gas-phase dissociation Pt(MeCp)Me2(NH2) → Pt(MeCp)Me2 + NH2 by r2SCAN-D4//ωB97X-D3(BJ) (remark: not checked against measurements) => bond strength (BDE, 0 K) 2.05 eV
gaseous SiH2(OCH3)2 by ωB97X-D3(BJ) => μ 1.22 D
monoclinic HfO2 (P21/c), C on O's site next to Mg on Hf's site, charge 0, spin 1, on the O site with 3 Hf at a mean 2.08 Å, about C1 symmetry by PBEsol on HSE06 geometries (remark: such values missed their lab check; the ground state is unsure; not corrected for spin contamination; values under 150 MHz may be the supercell's) => electron spin dipole-dipole part of the fine-structure parameter D 13982 MHz, magnitude of the zero-field splitting parameter E (spin-spin contribution only) 130 MHz
Rh (Fm-3m), Ge on Rh's site at the 1/2⟨110⟩ edge dislocation, Burgers vector 1/2⟨110⟩, line along ⟨112⟩, glide plane (111), one defect per 9.3 Å of line by GGA-PBEsol (remark: the same calculation in r2SCAN missed its lab check in other metals) => binding energy to the dislocation (positive = attractive) 0.47 eV